crystal & case & functional & remark & result \\
\hline
freestanding ZrO₂ membrane with (010) faces and 6 cation layers, derived from the polar oIII polymorph (Pca2_1) & polar axis c, with 1 HCl taken up on each face per 27 Å² cell & one-shot HSE06 on r²SCAN+rVV10 orbitals and geometries & not checked against measurements; sensitive to the arrangement of H; the k-mesh can miss a band edge & ionisation energy (mean of both faces) 8.50 eV; electron affinity (mean of both faces) 3.48 eV; theoretical band gap (counting any surface states) 5.02 eV \\
slab model of the tetragonal HfO₂ (110) surface (P42/nmc, free-standing, 6 cation layers) & indexed on a 3.6 × 3.6 × 5.2 Å cell, with 1 × (O replaced by NH) on each face per 26 Å² cell & one-shot HSE06 on r²SCAN+rVV10 orbitals and geometries & not checked against measurements; the film left that phase as it relaxed, and what it became depends on the search; sensitive to the arrangement of H; the k-mesh can miss a band edge & ionisation energy (mean of both faces) 6.32 eV; electron affinity (mean of both faces) 1.91 eV; theoretical band gap (counting any surface states) 4.42 eV \\
a free-standing (110) film of 10 cation layers cut from monoclinic (P21/c) Hf0.5Zr0.5O2 & Hf and Zr in alternate planes, bare & r²SCAN+rVV10 & not checked against measurements; the k-mesh can miss a band edge & ionisation energy (face with the higher vacuum level) 5.97 eV; ionisation energy (face with the lower vacuum level) 5.89 eV; electron affinity (face with the higher vacuum level) 1.88 eV; electron affinity (face with the lower vacuum level) 1.80 eV; theoretical band gap (counting any surface states) 4.09 eV \\